First-principles data

1. amorphous SiO$_{2}$ with 4.1 OH per 100 Å² of surface, reaction Mo(CO)6 → Mo(CO)5* + CO at a full inhibitor layer of 2,2,6,6-tetramethyl-3,5-heptanedione (enol) (bound by Hthd + OH* → C11H19O2* + H2O; 1.4 per nm²), less one molecule per cell,, lateral cell area 1.45 nm², under 10 Pa of gas: transition-state theory on r²SCAN+rVV10 (remark: not checked against measurements; from a constrained structure, not a true saddle; one patch of a glass that a learned potential made; the slab has a lower form; with estimated vibrations) Arrhenius activation energy referenced to the adsorbed state at 250 °C 1.42 eV, base-10 logarithm of the Arrhenius A factor for reaction from the adsorbed precursor state in s⁻¹ at 250 °C 12.1, decadic logarithm of the rate coefficient in s⁻¹ for reaction out of the adsorbed state at 250 °C -1.6, log10(k_−1/s⁻¹) for the reverse step at 250 °C 5.9, log10 of the reaction probability per surface collision at 250 °C -11.0
2. amorphous Si$_{3}$N$_{4}$ surface with 4.3 NH$_{2}$ nm⁻² and 4.3 NH nm⁻², reaction [C6H4N3]* + HfCl4 → Cl* + [C6H4N3]HfCl3 at a full inhibitor layer of benzotriazole (bound by benzotriazole + NH2* → C6H4N3* + NH3; 3.4 per nm²), less one molecule per cell,, lateral cell area 1.16 nm², under 10 Pa of gas: transition-state theory on optB88-vdW//r²SCAN+rVV10 (remark: not checked against measurements; an unconfirmed saddle; its edge-sharing tetrahedra may be unusually reactive; one patch of a glass that a learned potential made; the slab has a lower form; with estimated vibrations) Arrhenius activation energy referenced to the adsorbed state at 250 °C 0.80 eV, decadic logarithm of the rate coefficient in s⁻¹ for reaction out of the adsorbed state at 250 °C 5.4, log10(k_−1/s⁻¹) for the reverse step at 250 °C 8.9, log10 of the reaction probability per surface collision at 250 °C -2.0